At the RPBE level, N diffusion along the Σ11 (332)[1-10] symmetric tilt grain boundary in bcc Mo (remark: the same calculation in r2SCAN missed its lab check) shows a relative energy of substitutional N, referenced to the most stable N state there of 2.11 eV and an energy of interstitial N above the most favourable N configuration there of 0.00 eV. At the optB88-vdW//rev-vdW-DF2 level, the formation of CoCl* and Cl* from CoCl₂* on the Al/Co-terminated CoAl(110) slab with Al preadsorbed at an areal density of 14.3 nm⁻² (surface cell area 0.91 nm²) (remark: the same calculation in rev-vdW-DF2 missed its lab check on clean surfaces' barriers; an adsorbed state may be short-lived; it may split as it lands) shows a forward barrier E_a,fwd, referenced to the adsorbed reactant of 0.21 eV. At the r²SCAN+rVV10 level, the reaction Al(hfac)3* → Al vacancy + Al(hfac)3(g) at a top Al atom (originally bonded to 6 F) on sixfold-coordinated site on the α-AlF₃ (01-12) surface (1.92 nm² surface cell) (remark: not checked against measurements; a state may be metastable) shows a desorption energy of the volatile etch product of 3.86 eV. At the r²SCAN+rVV10 level, Bi on Ge's site in cristobalite-like GeSe2 in I-42d shows a number of unpaired electrons (q = +1) of 0.0, a number of unpaired electrons (q = 0) of 1, a number of unpaired electrons (q = -1) of 0.0 and a Bi local moment for q = 0 (PAW sphere) of 0.00 Bohr magnetons. According to HISS, interstitial-type H defect near the interface of an orthorhombic HfO₂(100) layer on non-crystalline SiO₂ (2.8 Å into the amorphous SiO2 from interface 2, bonded to 1 O at charge +1, bonded to 1 Hf + 1 Si at charge -1, Fermi level at the VBM of orthorhombic HfO2, against H2 molecules) (remark: one site in one model; its depth differs with its charge; not checked against measurements) has a formation energy for a defect charge of +1 of -4.72 eV and a formation energy for a defect charge of -1 of 5.32 eV. At the DD-RSH-CAM level, a barium-for-boron substitution (Ba_B) in c-BAs (remark: not converged with the cell's size; this method missed its lab check) shows a (1+/0) thermodynamic transition level above the valence band edge of 0.40 eV and a (1+/0) thermodynamic transition level below the conduction band edge of 1.39 eV. At the HSE06 at r²SCAN's lattice level, a defect pair of a fluorine-for-carbon substitution and a magnesium-for-silicon substitution (F_C–Mg_Si) in 4H-SiC (4H polytype, charge -1, Cs symmetry, atom: the defect's F, with 1 Si and 1 Mg as neighbours) shows a highest single-atom vibrational wavenumber with all other atoms frozen of 653 cm⁻¹. According to r²SCAN ΔSCF on r²SCAN+rVV10 geometries, an I atom (bonded to In; accepting an H bond from O; one of 3 alike) of intact adsorbed InI3 on α-cristobalite SiO₂(101) surface with 4.9 single silanol groups per nm² (adsorbed at a surface density of 0.61 × 10¹⁴ per cm²) (remark: not checked against measurements) has an I 3d5/2 core-electron binding energy shift (ΔCEBE) relative to I bound to In in an isolated InI₃ molecule of -0.82 eV, a ΔBE_initial(I 3d5/2) vs. I bonded to In in InI₃(g) of -0.33 eV and an electronic relaxation part of the iodine 3d5/2 XPS shift, referenced to I attached to In in InI₃ vapour of -0.49 eV.